{"formula": "the reaction cyclo[C(CH2CH3)(O)CHCHCHCH]* → (EtCp)* + O* on Ru(10-15)", "xc": "RPBE//rev-vdW-DF2", "remark": "not checked against measurements", "reaction energy with each species adsorbed separately [eV]": -1.57}
{"formula": "the reaction CH3C* → CH3* + C* on Mo(110)", "xc": "optB88-vdW//rev-vdW-DF2", "remark": "not checked against measurements", "reaction energy with each species adsorbed separately [eV]": 0.02}
{"formula": "reaction cyclo[CH2CH2CH2CH2CH2CH]* → cyclo[CH2CH2CH2CH2CHCH]* + H* on Si-terminated hexagonal MoSi2(10-11)", "xc": "rev-vdW-DF2", "remark": "not checked against measurements", "reaction energy with each species adsorbed separately [eV]": -0.13}
{"formula": "AlFI3(ads) → AlI3(ads) + F(ads) on RhAl(110) with mixed Al/Rh termination", "xc": "RPBE//rev-vdW-DF2", "remark": "this method puts whole depositions too far uphill; an adsorbate has partly split", "reaction energy with each species adsorbed separately [eV]": 1.05}
{"formula": "reaction hfac* + HI* → Hhfac* + I* on Ir(111)", "case": "Hhfac: hexafluoroacetylacetone (enol), hfac: hexafluoroacetylacetonate", "xc": "rev-vdW-DF2", "remark": "not checked against measurements", "reaction energy with each species adsorbed separately [eV]": -1.82}
{"formula": "reaction TiF4* + Si* → TiF3* + SiF* on Si-terminated C49-TiSi2(021) (axes a < c < b)", "xc": "rev-vdW-DF2", "remark": "this method puts whole depositions too far uphill; the surface itself rearranges", "reaction energy with each species adsorbed separately [eV]": -1.16}
{"formula": "reaction Cu(CH3CH(CH2)NC(CH3)NCH(CH3)CH3)* → Cu* + CH3CH(CH2)NC(CH3)NCH(CH3)CH3* on Al-terminated θ-CuAl2(001)", "xc": "r2SCAN+rVV10//rev-vdW-DF2", "remark": "this method puts whole depositions too far uphill; the surface itself rearranges", "reaction energy with each species adsorbed separately [eV]": -0.15}
{"formula": "splitting of CCHCO* into co-products CHC* and CO* on the (111) face of nickel", "xc": "r2SCAN+rVV10//rev-vdW-DF2", "remark": "not checked against measurements", "reaction energy with each species adsorbed separately [eV]": -0.86}
{"formula": "reaction Co(CO)* → Co* + CO* on Co/Si-terminated CoSi(100) precovered with 13.7 Si per nm²", "case": "simulation cell of 1.17 nm² in the surface plane", "xc": "optB88-vdW//rev-vdW-DF2", "remark": "this method puts whole depositions too far uphill; an adsorbed state may be short-lived", "reaction energy with each species adsorbed separately [eV]": 1.21}
{"formula": "surface decomposition of CHOH* to HCO* + H* on the Si termination of NbSi2(10-12)", "xc": "rev-vdW-DF2", "remark": "not checked against measurements; the surface itself rearranges", "reaction energy with each species adsorbed separately [eV]": -0.73}
{"formula": "splitting of CH2CCH2* into co-products CH2C* and CH2* on the (111) face of copper", "xc": "optB88-vdW//rev-vdW-DF2", "remark": "not checked against measurements", "reaction energy with each species adsorbed separately [eV]": 1.10}
{"formula": "CH2NH(ads) → CH2N(ads) + H(ads) on TiN(100) with mixed N/Ti termination", "xc": "r2SCAN+rVV10//rev-vdW-DF2", "remark": "not checked against measurements", "reaction energy with each species adsorbed separately [eV]": 0.51}
{"formula": "surface step HCl* -> Cl* + H* on MnP-type RhSi (011), Si-terminated, in the b < a < c axis setting", "xc": "RPBE//rev-vdW-DF2", "remark": "not checked against measurements", "reaction energy with each species adsorbed separately [eV]": -1.33}
{"formula": "elementary step CH2NH2* → CH2NH* + H* on the Ru/Si-terminated (110) surface of RuSi in the CsCl structure type", "xc": "RPBE//rev-vdW-DF2", "remark": "not checked against measurements", "reaction energy with each species adsorbed separately [eV]": 0.46}
{"formula": "amorphous In2O3", "case": "reaction In-O + H2O → In-OH + H-O of one molecule with one In-O bond, lowest found in a search over such bonds", "xc": "PBE0-D3(BJ) on r2SCAN+rVV10 geometries", "remark": "the same calculation in r2SCAN+rVV10 missed its lab check on reaction energies; a learned potential made the glass; the search is unsure in glasses with a metal; the attacked bond doesn't fully break", "reaction energy ΔE referenced to the isolated molecule and the bare glass, negative if favorable [eV]": -0.75}
{"formula": "splitting of CH2C(O)CHCC* into CCCHCO* and CH2* on the CoSi2(111) surface with silicon as the outermost layer", "xc": "RPBE//rev-vdW-DF2", "remark": "not checked against measurements", "reaction energy with each species adsorbed separately [eV]": 0.64}